Calculated properties

We ran DFT (r2SCAN) on MoNb2TaC4 (space group Pmm2) and found that its density of states within about 0.2 eV of the Fermi level is 0.407 states/eV per atom.
When Ta2GaB (space group R3m) (lattice fixed to that of Ta2GaC) is calculated with WC, the density of states within about 0.2 eV of the Fermi level is 0.296 states/eV per atom and the mean Fermi velocity is 5.184 10⁵ m/s.
When MoTa2NbC4 (space group Pmmm) is calculated with DFT-PBEsol, the density of states within about 0.2 eV of the Fermi level is 0.396 states/eV per atom, the shear modulus (Hill average) is 222.8 GPa, the Young's modulus (Hill average) is 549.0 GPa, the Poisson's ratio (Hill average) is 0.232, the longitudinal speed of sound in a polycrystal is 7.435 km/s and the transverse speed of sound in a polycrystal is 4.393 km/s.
We ran DFT (r2SCAN) on Nb3Ru (space group Pm-3n) and found that its density of states within about 0.2 eV of the Fermi level is 0.667 states/eV per atom and its energy relative to the P4/mmm structure is 3.78 meV/atom.